Simulation summary

Cu3VSeS3 [#160] by r²SCAN -> isochoric specific heat at 298 K 0.428 J/(g K)